Simulation summary

According to DFT-r2SCAN, an O atom (bonded to 3 In; 1.89 Å from the defect) at interstitial H (charge +1; as a hydroxyl; nearest metals In at 2.5 Å, Zn at 2.5 Å, In at 2.6 Å, In at 2.8 Å and In at 3.0 Å) in amorphous In-Ga-Zn oxide (In:Ga:Zn = 4:1:1) (remark: such values missed their lab check; a learned potential made the glass) has a C_Q(¹⁷O) of 3.19 MHz and a quadrupolar asymmetry parameter ηQ of 0.47.
At the DFT-r2SCAN level, an O atom (bonded to 2 In and 1 Ga; 3.43 Å from the defect) at an O vacancy holding one H (charge +1; as H on metal; the missing O was bonded to 2 In and 1 Zn; nearest metals In at 2.1 Å, Zn at 2.5 Å, Zn at 2.6 Å, In at 2.7 Å and Zn at 3.2 Å) in amorphous indium gallium zinc oxide with an atomic ratio of In:Ga:Zn = 2:1:2 (remark: such values missed their lab check; a learned potential made the glass) shows a C_Q(¹⁷O) of 5.24 MHz and a quadrupolar asymmetry parameter ηQ of 0.43.
At the DFT-r2SCAN level, an O atom (bonded to 1 In and 3 Zn at 1.94 to 2.15 Å) in amorphous In-Zn oxide (In:Zn = 1:5) (defect-free, quenched sample 4) (remark: such values missed their lab check; a learned potential made the glass) shows a C_Q(¹⁷O) of -3.46 MHz and a quadrupolar asymmetry parameter ηQ of 0.19.
At the LAK on r²SCAN geometries level, an O atom (bonded to 2 In and 1 Ga; 3.03 Å from the defect) at an O vacancy (charge 0; the missing O was bonded to 3 In; nearest metals In at 1.6 Å, In at 2.2 Å, In at 2.6 Å, In at 2.8 Å and Ga at 3.0 Å) in amorphous In-Ga oxide (In:Ga = 3:1) (remark: such values missed their lab check; a learned potential made the glass) shows a C_Q(¹⁷O) of 4.32 MHz.
At the DFT-r2SCAN level, an O atom (bonded to 3 Ga and 1 Zn; 2.80 Å from the defect) at an O vacancy holding one H (charge +1; as H on metal; the missing O was bonded to 2 Ga and 1 Zn; nearest metals Ga at 1.9 Å, Ga at 1.9 Å, Zn at 2.3 Å, Zn at 3.6 Å and Zn at 3.7 Å) in amorphous indium gallium zinc oxide with an atomic ratio of In:Ga:Zn = 1:4:1 (remark: such values missed their lab check; a learned potential made the glass) shows a C_Q(¹⁷O) of -2.96 MHz and a quadrupolar asymmetry parameter ηQ of 0.49.
At the DFT-r2SCAN level, an O atom (bonded to 3 Ga; 3.33 Å from the defect) at interstitial H (charge -1; as a hydroxyl; nearest metals Ga at 2.3 Å, Ga at 2.5 Å, In at 2.5 Å, In at 3.2 Å and In at 3.2 Å) in amorphous indium gallium oxide with an atomic In:Ga ratio of 1:1 (remark: such values missed their lab check; a learned potential made the glass; metals trap two of the electrons, and in HSE06 such forms are almost never as stable as charge +1; includes a lasting rearrangement of the glass) shows a C_Q(¹⁷O) of 6.76 MHz and a quadrupolar asymmetry parameter ηQ of 0.51.
At the LAK on r²SCAN geometries level, an O atom (neighbours Zn at 1.96 Å (which has 4 O), In at 2.06 Å (5 O), In at 2.09 Å (6 O); 2.58 Å from the defect) at an O vacancy with two H 4.3 Å away (charge 0; as two H on metals; the missing O was bonded to 4 In; the metals nearest to the vacant site are In at 2.2 Å, In at 2.7 Å, In at 2.7 Å, In at 2.9 Å and Zn at 3.0 Å) in amorphous indium zinc oxide with an atomic In:Zn ratio of 1:2 (remark: such values missed their lab check; a learned potential made the glass; includes a lasting rearrangement of the glass; the sign means little, as η is near 1) shows a C_Q(¹⁷O) of 3.43 MHz and a quadrupolar asymmetry parameter ηQ of 0.84.
At the HSE06 on r²SCAN geometries level, an O atom (bonded to 1 In, 2 Ga and 1 Zn at 1.88 to 2.19 Å) in amorphous indium gallium zinc oxide with an atomic ratio of In:Ga:Zn = 5:1:3 (quenched, defect-free, sample ID 6) (remark: such values missed their lab check; a learned potential made the glass) shows a C_Q(¹⁷O) of 2.89 MHz.